Computed values

crystal	space group	theory	lattice constant a [Å]	lattice constant b [Å]	lattice constant c [Å]	density [g/cm³]	mean distance to the nearest neighbour [Å]	mean distance from Sn to its 12 nearest neighbours [Å]
SnAu4Pd	#2	r2SCAN	4.184	5.235	5.680	15.72	2.809	2.943